## surface reaction SiCl₂OCH(CH₃)₂_ads → SiClOCH(CH₃)₂_ads + Cl_ads on Ti₅Si₃(0001), Si/Ti termination
RPBE//rev-vdW-DF2 results
remark: not checked against measurements; the program warned about an electronic state
ΔE_rxn (species adsorbed separately): -1.16 eV